atomically adsorbed hydrogen on CH<sub>3</sub>O-covered Al<sub>3</sub>Ta(110) (Al-terminated, initial CH<sub>3</sub>O coverage 8.6/nm²), in-plane cell area 1.4 nm²; rev-vdW-DF2 (remark: the layer has a lower arrangement that the search missed); minimum bond length from adsorbed-species hydrogen to surface tantalum: 1.83 Å; minimum bond length from adsorbed-species hydrogen to surface aluminum: 2.02 Å